First-principles data

## P21/c monoclinic phase of HfO2 with Mg dopants at 6.25% of cation sites and charge-neutralizing O vacancies at 3.12% of sites, epitaxially strained to the (111) plane of the polar phase at 0% biaxial strain, in its own lowest-energy orientation, single Hf30Mg2O62 SQS
r²SCAN results
remark: not checked against measurements; the monoclinic phase is strongly distorted
shortest edge of the pseudocubic cell: 5.057 Å
middle edge of the pseudocubic cell: 5.163 Å
longest edge of the pseudocubic cell: 5.373 Å

## tetragonal (P42/nmc) ZrO2 with uncompensated O vacancies on 3.12% of the O sites, epitaxially constrained to the polar phase's 0% biaxially strained (001) plane, in its own most stable orientation, Zr32O62 cell
LDA results
remark: not checked against measurements
shortest edge of the pseudocubic cell: 5.011 Å
middle edge of the pseudocubic cell: 5.017 Å
longest edge of the pseudocubic cell: 5.212 Å

## tetragonal (P42/nmc) HfO2 with Gd on 6.25% of the cation sites and compensating vacancies on 1.56% of the O sites, clamped to the polar phase's (001) plane at +1% biaxial strain, in its own lowest orientation, one quasi-random Hf30Gd2O63 cell
r2SCAN+rVV10 results
remark: not checked against measurements; the tetragonal cell is distorted, and is tetragonal only on average
shortest edge of the pseudocubic cell: 5.087 Å
middle edge of the pseudocubic cell: 5.161 Å
longest edge of the pseudocubic cell: 5.303 Å

## Ge:HfO2 in the non-polar Pbcn phase, 37.5% Ge on cation sites, unstressed, disorder represented by a single Hf20Ge12O64 quasirandom cell
r2SCAN+rVV10 results
remark: not checked against measurements
shortest edge of the pseudocubic cell: 4.795 Å
middle edge of the pseudocubic cell: 4.969 Å
longest edge of the pseudocubic cell: 5.405 Å

## monoclinic (P21/c) Hf0.5Zr0.5O2 with S on 6.25% of the anion sites, unstressed, disorder represented by a single Hf16Zr16O60S4 quasirandom cell
PBEsol results
remark: not checked against measurements
shortest edge of the pseudocubic cell: 5.161 Å
middle edge of the pseudocubic cell: 5.215 Å
longest edge of the pseudocubic cell: 5.287 Å

## monoclinic (P21/c) ZrO2 with Ge on 25% of the cation sites, stress-free, one quasi-random Zr24Ge8O64 cell
HSE06 results
remark: not checked against measurements; the monoclinic phase is strongly distorted
shortest edge of the pseudocubic cell: 5.025 Å
middle edge of the pseudocubic cell: 5.038 Å
longest edge of the pseudocubic cell: 5.386 Å

## P21/c monoclinic phase of HfO2 with Be dopants at 9.38% of cation sites and charge-neutralizing O vacancies at 4.69% of sites, unstressed, disorder represented by a single Hf29Be3O61 quasirandom cell
PBEsol results
remark: not checked against measurements
shortest edge of the pseudocubic cell: 5.103 Å
middle edge of the pseudocubic cell: 5.144 Å
longest edge of the pseudocubic cell: 5.279 Å

## antipolar o-ZrO2 (Pbca) with 3.12% of cation sites occupied by La and 3.12% by Ta, unstressed, disorder represented by a single Zr30LaTaO64 quasirandom cell
r²SCAN results
remark: not checked against measurements
shortest edge of the pseudocubic cell: 5.062 Å
middle edge of the pseudocubic cell: 5.113 Å
longest edge of the pseudocubic cell: 5.278 Å